First-principles data

When a surface O atom (bonded to Zr, and to Zr of the adsorbate; 0.3 Å above the adsorbate-free surface's top heavy atom) beside the adsorbed product of the step (O)2Zr(C5H5)(NMe2)* + H2O → (O)2Zr(C5H5)(OH)* + HNMe2 (earlier: ZrCp(NMe2)3 binds at O-H and loses NMe2 as HNMe2, then the grafted group loses NMe2 as HNMe2 to another O-H) on hydroxylated monoclinic ZrO2(-111) surface (4.5 bridging OH/nm²) (coverage 0.75 per nm²) is calculated with r²SCAN+rVV10 (remark: the product may have lower forms), the bond distance R(O–Zr) is 2.03 Å and the surface–adsorbate O–Zr bond length is 1.92 Å.